DFT results

formula & symmetry & system & method & remark & result \\
\hline
monoclinic AgCl$_{6}$KP & C2, monoclinic & - & DFT (r2SCAN) & - & density of states N(E) averaged over approximately E$_{F}$ ± 0.2 eV 0.338 states/eV per atom \\
tetragonal PtWZr$_{6}$ & I4/mmm, tetragonal & at 3 GPa & r2SCAN+SOC & - & density of states N(E) averaged over approximately E$_{F}$ ± 0.2 eV 0.988 states/eV per atom \\
tetragonal LiNiZn$_{5}$ & P4/mmm, tetragonal & - & hybrid DFT (HSE06) & - & density of states N(E) averaged over approximately E$_{F}$ ± 0.2 eV 0.322 states/eV per atom \\
tetragonal C$_{3}$NbSi$_{2}$ & I$\bar{4}$m2, tetragonal & - & DFT (r2SCAN) & - & density of states N(E) averaged over approximately E$_{F}$ ± 0.2 eV 0.483 states/eV per atom; polarization-averaged intraband plasma energy 3.261 eV; Drude plasma frequency for light polarized in the basal plane 3.703 eV; c-axis Drude plasma frequency 2.117 eV; orientationally averaged ρλ figure of merit 15.64 10⁻¹⁶ Ω m²; resistivity–mean free path product in the basal plane 12.37 10⁻¹⁶ Ω m² \\
orthorhombic NSc$_{2}$Zr & Immm, orthorhombic & - & hybrid DFT (HSE06) & - & density of states N(E) averaged over approximately E$_{F}$ ± 0.2 eV 0.594 states/eV per atom; average Fermi velocity 3.483 10⁵ m/s \\
tetragonal Ru$_{3}$Si & P4/mmm, tetragonal & - & r2SCAN+SOC & - & density of states N(E) averaged over approximately E$_{F}$ ± 0.2 eV 0.607 states/eV per atom \\
TaIr & P4/mmm & - & DFT (r2SCAN) & - & density of states N(E) averaged over approximately E$_{F}$ ± 0.2 eV 0.701 states/eV per atom; average Fermi velocity 6.609 10⁵ m/s \\
orthorhombic NbNi$_{5}$ & Cmmm, orthorhombic & - & optB86b-vdW & doubtful: the average over energy may be far from the value at the Fermi level itself, and can even change the other way & density of states N(E) averaged over approximately E$_{F}$ ± 0.2 eV 0.850 states/eV per atom \\
rhombohedral BaCuGaSr & R3m, rhombohedral & - & r2SCAN+rVV10 & - & density of states N(E) averaged over approximately E$_{F}$ ± 0.2 eV 0.824 states/eV per atom; average Fermi velocity 2.521 10⁵ m/s \\
orthorhombic AgAuInPd & Pmmm, orthorhombic & - & hybrid DFT (HSE06) & - & density of states N(E) averaged over approximately E$_{F}$ ± 0.2 eV 0.319 states/eV per atom; average Fermi velocity 9.257 10⁵ m/s \\
hexagonal MoN & P6$_{3}$/mmc, hexagonal & biaxially strained by -1.2% in the (10$\bar{1}$0) plane & hybrid DFT (HSE06) & - & density of states N(E) averaged over approximately E$_{F}$ ± 0.2 eV 0.280 states/eV per atom; energy difference ΔE with respect to the unstrained lattice 7.863 meV atom⁻¹; mean in-plane stress σ$_{∥}$ (positive = tensile) -10.57 GPa \\
tetragonal Ag$_{2}$AlAu$_{2}$ & I4/mmm, tetragonal & in the unit cell of Pd$_{2}$Ag$_{2}$Al & DFT (PBEsol) & - & density of states N(E) averaged over approximately E$_{F}$ ± 0.2 eV 0.256 states/eV per atom; polarization-averaged intraband plasma energy 8.136 eV; Drude plasma frequency for light polarized in the basal plane 8.320 eV; c-axis Drude plasma frequency 7.755 eV; orientationally averaged ρλ figure of merit 9.464 10⁻¹⁶ Ω m²; resistivity–mean free path product in the basal plane 8.774 10⁻¹⁶ Ω m² \\
orthorhombic ordered Hf$_{3}$Te$_{0.5}$Se$_{1.5}$ & Amm2, orthorhombic & biaxially strained by +1.5% in the (001) plane & r2SCAN+D3(BJ) & - & density of states N(E) averaged over approximately E$_{F}$ ± 0.2 eV 0.338 states/eV per atom; energy difference ΔE with respect to the unstrained lattice 7.864 meV atom⁻¹; mean in-plane stress σ$_{∥}$ (positive = tensile) 3.660 GPa \\
Tl3BiSe4 & I4/mmm & - & PBEsol+D3(BJ) & - & density of states N(E) averaged over approximately E$_{F}$ ± 0.2 eV 0.412 states/eV per atom \\
tetragonal Al$_{3}$Cu$_{2}$Ni & P4/mmm, tetragonal & - & HSE12s & - & density of states N(E) averaged over approximately E$_{F}$ ± 0.2 eV 0.151 states/eV per atom \\
tetragonal LaPt$_{2}$Si$_{2}$ & I4/mmm, tetragonal & - & r2SCAN+rVV10 & - & density of states N(E) averaged over approximately E$_{F}$ ± 0.2 eV 0.542 states/eV per atom \\
A15 Cr$_{3}$Si & - & biaxially strained by -3.6% in the (110) plane & DFT (r2SCAN) & - & density of states N(E) averaged over approximately E$_{F}$ ± 0.2 eV 0.615 states/eV per atom; energy difference ΔE with respect to the unstrained lattice 53.69 meV atom⁻¹; mean in-plane stress σ$_{∥}$ (positive = tensile) -22.39 GPa \\
tetragonal Au$_{2}$ScSi$_{2}$ & I4/mmm, tetragonal & - & HISS & - & density of states N(E) averaged over approximately E$_{F}$ ± 0.2 eV 0.181 states/eV per atom \\
D019 Co$_{3}$W & P6$_{3}$/mmc, hexagonal & uniaxially strained by -3% along [0001] & DFT-LDA & - & density of states N(E) averaged over approximately E$_{F}$ ± 0.2 eV 1.002 states/eV per atom; largest local magnetic moment (spin contribution) 0.000 μB \\
trigonal ordered Sn$_{0.125}$Si$_{0.375}$Ge$_{0.5}$ & P3m1, trigonal & - & rSCAN & - & density of states N(E) averaged over approximately E$_{F}$ ± 0.2 eV 0.070 states/eV per atom \\
tetragonal Ge$_{2}$VW$_{3}$ & P4/mmm, tetragonal & - & DFT (r2SCAN) & - & density of states N(E) averaged over approximately E$_{F}$ ± 0.2 eV 0.573 states/eV per atom \\
tetragonal CaCu$_{2}$GeTi & I$\bar{4}$m2, tetragonal & in the unit cell of CaTiIr$_{2}$Ge & revTPSS & - & density of states N(E) averaged over approximately E$_{F}$ ± 0.2 eV 0.554 states/eV per atom \\
tetragonal InMn & P4/mmm, tetragonal & - & AM05 & - & density of states N(E) averaged over approximately E$_{F}$ ± 0.2 eV 0.803 states/eV per atom; average Fermi velocity 3.745 10⁵ m/s; spin polarisation in the vicinity of the Fermi level -20.19 %; largest local magnetic moment (spin contribution) 2.950 μB \\
tetragonal C$_{2}$NTaZr$_{2}$ & I4/mmm, tetragonal & - & BEEF-vdW & - & density of states N(E) averaged over approximately E$_{F}$ ± 0.2 eV 0.292 states/eV per atom \\